Calculated properties

Within PET-MAD-S 1.6+D3(BJ) (machine-learned potential), Rb2PdBrCl2I (Amm2, No. 38) is found to have a shear modulus (VRH average) of 8.74 GPa, a Young's modulus E in the Hill approximation of 21.55 GPa, a highest phonon frequency at q = 0 for the cell used in the calculation of 313.8 1/cm, an energy relative to the composition-weighted average of Rb2PdCl3I and Rb2PdBr3I in their Amm2 forms of -4.702 meV atom⁻¹, a νH of 0.233 and a longitudinal wave speed cL in a polycrystal of 2.555 km s⁻¹.
A sheet of ScOCl (Pmmn, No. 59) (1-layer-thick film) was studied in rVV10, where its conduction-band effective mass equals 1.29 m0.
Within EAM (force field), Co2Pt3Cu (P4/mmm) is found to have a K0 of 221 GPa.
A (100)-oriented surface of Ca4FeO5 (calcium iron oxide) (I4/m, No. 87) (3.7 Å thick) was studied in r²SCAN, where its largest on-site spin moment equals 3.499 μ_B.
Within r²SCAN, Ta8Nb4Si4C15P (P3m1, No. 156) is found to have a mean density of states in a window of roughly ±0.4 eV centred on EF of 0.362 states/eV per atom.
The (001) surface of Ni4CuSe8 (F-43m) (4.9 Å film) was studied in r²SCAN, where its surface energy γ equals 0.32 J/m².
Cd6HgSeTe6 (R3m) was studied in HSE06, where its computed largest eigenvalue gap in the neighborhood of the Fermi level equals 0.879 eV and its computed energy gap between occupied and unoccupied states equals 0.879 eV.
C incorporated on the N sublattice (C(N)) (next to 5 Ti and 1 Zr) in ZrTi2Nb2N5 (zirconium titanium niobium nitride) (I4mm, No. 107) (on 1 of 25 sublattice sites) was studied in r²SCAN, where its substitution energy equals 1.32 eV.